DFT results

| crystal | symmetry | case | method | result |
|---|---|---|---|---|
| ordered Sc$_{0.25}$Al$_{0.75}$N | Pm-3m | +1% uniaxial strain along [110] | PET-MAD-S 1.6 (machine-learned potential) | mean atomic volume 9.2 A^3/atom |
| ordered Ta$_{0.5}$Nb$_{0.5}$P$_4$ | P4/mmm | - | PET-OMat-S (machine-learned potential) | ΔE$_f$ -0.21 eV per atom |